Q: What does DFT (r2SCAN) give for rhombohedral ScInO in R-3m, #166?
A: The intraband plasma frequency is 4.58 eV, the rms electron group velocity at E_F is 5.69 ×10⁵ m/s, the ρλ is 17.5 ×10⁻¹⁶ Ω m², the lowest free-carrier plasma energy is 1.60 eV, the ħω_p (max) is 5.50 eV and the electrical resistivity times electron mean free path (ρ·λ) for transport along the best axis is 13.3 ×10⁻¹⁶ Ω m².

Task: estimate the r2SCAN+U result for rhombohedral FeGaF6 in R-3, #148.
Answer: energy separation to the next valence band of the same spin 0.13 eV

Task: estimate the r2SCAN+rVV10 result for triclinic C9H20LiN3O2S in P-1, #2.
Answer: mean Bader basin volume V_Bader of Li 3.2 Å3, mean Bader basin volume V_Bader of C 9.4 Å3, mean Bader basin volume V_Bader of O 18.7 Å3, mean Bader basin volume V_Bader of N 15.1 Å3, mean Bader basin volume V_Bader of H 6.9 Å3 and mean Bader basin volume V_Bader of S 6.9 Å3

Task: estimate the DFT (r2SCAN) result for orthorhombic Ta2PtAl in Immm, #71.
Answer: Im ε_inter at ħω = 3 eV 15 and Im ε_inter at ħω = 5 eV 11